* gaseous In(acac)⁻, doublet, anion of: (acetylacetonato)indium: ωB97X-D3(BJ) (remark: the ion is at best metastable) Hirshfeld charge q(In) 0.11 e, Hirshfeld charge on the acac ligand -1.11 e, Hirshfeld spin population ρ_spin(In) 0.01, Hirshfeld spin population on the acetylacetonato ligand 0.98
* Cu (111), bare, tricarbonyl(trimethylenemethane)ruthenium adsorbed on a full inhibitor layer of aniline (bound by aniline → C6H6N* + ½ H2; 5.4 per nm²), 1.48 nm² cell: rev-vdW-DF2//r²SCAN+rVV10 (remark: not checked against measurements) molecular adsorption energy (negative if bound) -0.30 eV
* P21/c monoclinic phase of HfO2 with Co dopants at 9.38% of cation sites and charge-neutralizing O vacancies at 4.69% of sites, stress-free, one quasi-random Hf29Co3O61 cell: HSE06 on r²SCAN+rVV10 geometries (remark: not checked against measurements) highest occupied level relative to that of the polar Pca2_1 phase, aligned at the anions -0.22 eV, CBM relative to the polar Pca21 phase's CBM, anion-aligned 0.24 eV
* N_O with added F near the a-Al2O3/a-InGaZnO4 interface, 0.2 Å into the amorphous InGaZnO4 from interface 1: r2SCAN (remark: one site in one model; includes a wider rearrangement of the stack; its depth differs with its charge; not checked against measurements) F binding energy at fixed charge state q = +4 (free-atom reference, positive = bound) 5.59 eV, F binding energy at fixed charge state q = +3 (free-atom reference, positive = bound) 4.46 eV, binding energy of F relative to a free F atom (positive if bound), Fermi level at the VBM of amorphous InGaZnO4 5.59 eV, dissociation energy for release of a free F atom, E_F at midgap of a-InGaZnO4 5.59 eV, energy required to remove the F atom to a free atom, with the Fermi level at the CBM of amorphous InGaZnO4 3.86 eV
* bare Mo(110), reaction MoCl5 → MoCl4* + Cl* at a full inhibitor layer of 1,3-dimethylimidazol-2-ylidene (bound by IMe → C5H7N2* + ½ H2; 2.6 per nm²), less one molecule per cell,, 1.54 nm² cell, gas at 10 Pa: transition-state theory on optB88-vdW//r²SCAN+rVV10 (remark: not checked against measurements; with estimated vibrations) log10 of the forward rate constant from the adsorbed state (s⁻¹) at 400 °C 12.5
* bare CoSi2(111), ending in a Si-Co-Si trilayer, surface Co atom (bonded to 7 Si, and to Al of the adsorbate; 0.6 Å below the adsorbate-free surface's top heavy atom) beside reacted AlMe2Cl (split into CH3AlCl (on Co and Si) and CH3 (on Si)), coverage 0.91 per nm²: RPBE ΔSCF on r²SCAN+rVV10 geometries (remark: its lab check passed, but had no case like this; other products may be lower) ΔE_B(Co 2p3/2) relative to the substrate line -0.04 eV
* substitutional F on the Se site in freestanding 1T-HfSe2 monolayer: HSE06 (remark: depends on the cell's size; a lower bound, as the guest's own compounds aren't counted; not checked against measurements) E_f (q = 0, Hf-rich, μ_F from F2 gas) -4.22 eV, E_f (q = 0, Se-rich, μ_F from F2 gas) -1.90 eV
* gas-phase reaction HfCp2Me2 → HfCp2Me + Me: r²SCAN-D4//PBE0-D3(BJ) (remark: not checked against measurements) bond dissociation enthalpy, ΔH_298 263.0 kJ mol⁻¹
* Na adatom on free-standing DV-graphene with 4 rim C atoms exchanged for O: RPBE on r²SCAN+rVV10 geometries (remark: the same calculation in r2SCAN+rVV10 missed its lab check) adsorption energy at the most stable site, relative to the isolated atom (positive = bound) 1.11 eV, saddle-point energy for permeation relative to the free atom -0.01 eV, most favorable site energy, adatom on the perfect sheet as reference -0.67 eV, transition-state energy of through-layer migration, adatom on the pristine layer as reference 0.43 eV
* exchange reaction CuI(g) + BH3(g) → CuH(g) + BH2I(g): r²SCAN-D4//ωB97X-D3(BJ) (remark: not checked against measurements) reaction enthalpy ΔH_r (298 K) 75.2 kJ mol⁻¹
* reaction AlH3(AsH3)(g) → AlH3(g) + AsH3(g): r²SCAN-D4//ωB97X-D3(BJ) (remark: not checked against measurements) bond strength (BDE, 0 K) 0.50 eV
* an adatom of Bi on free-standing monolayer 1T-PtSe2: rev-vdW-DF2 (remark: depends on the cell's size; not checked against measurements) neutral defect formation energy relative to bulk Bi 1.43 eV